| Crystal | Symmetry | Case | Theory | Remark | Result |
|---|---|---|---|---|---|
| Mg3In2O6 | R3m | - | r²SCAN+D3(BJ)-ATM | - | calculated energy band gap 1.96 eV |
| ordered Sn0.5Ge0.5S0.5Se0.5 | R3m, rhombohedral | +1.5% biaxial strain parallel to (0001) | PBEsol on HSE06 bands+SOC | - | electron mobility averaged over all directions at 300 K 264.7 cm²/Vs; mean μe in the strained plane at 300 K 242.8 cm²/Vs; μn (300 K, normal to strain plane) 308.5 cm²/Vs; hole mobility at 300 K averaged over x, y and z 355.3 cm²/Vs; mean in-plane hole mobility at 300 K (plane of strain) 292.4 cm²/Vs; mobility of holes along the normal to the strained plane at T = 300 K 481.2 cm²/Vs |
| KNa2VO8 | I-42m, tetragonal | - | DFT (r2SCAN) | doubtful: the cell and its end members may not have kept one structure | mixing enthalpy with respect to I-42m K3VO8 and I-42m Na3VO8 17.42 meV atom⁻¹ |
| AgIn | P2_1/m, monoclinic | - | MS-PBEl | - | V/N 20.7 A^3/atom |